Computed values

Within HSE06 hybrid DFT, the Mn–Al complex (MnGa–AlGa) in GaN (charge 0, spin 2, about Cs symmetry, nucleus: Ga with 4 N at 1.95 Å, 3.18 Å from the atom with the most spin, mean of 2 alike) (remark: the isotropic part lacks core polarization) is found to have an isotropic hf interaction constant a of ⁶⁹Ga of 14.7 MHz and a dipolar hyperfine coupling T(⁶⁹Ga) (A∥ = A_iso + 2T) of 0.85 MHz.

Within DD-PBE0 on HSE06 geometries, Mo substituting for Ga (MoGa) in monoclinic Ga2O3 (charge 0, spin 3/2, on the Ga site with 6 O at a mean 2.00 Å, about Cs symmetry, nucleus: Ga with 6 O at 1.93 to 2.09 Å, 3.12 Å from the atom with the most spin, mean of 2 alike) (remark: the isotropic part lacks core polarization) is found to have an isotropic hf interaction constant a of ⁶⁹Ga of 33.4 MHz and a dipolar hyperfine coupling T(⁶⁹Ga) (A∥ = A_iso + 2T) of 0.78 MHz.

Within DD-PBE0 on HSE06 geometries, the S–O complex (SAs–OAs) in AsGa (charge +1, spin 1/2, about Cs symmetry, nucleus: Ga with 4 As at 2.45 Å, 4.08 Å from the atom with the most spin, mean of 2 alike) (remark: this charge is never the stable one; the isotropic part lacks core polarization) is found to have an isotropic hf interaction constant a of ⁶⁹Ga of 81.0 MHz and a dipolar hyperfine coupling T(⁶⁹Ga) (A∥ = A_iso + 2T) of 6.10 MHz.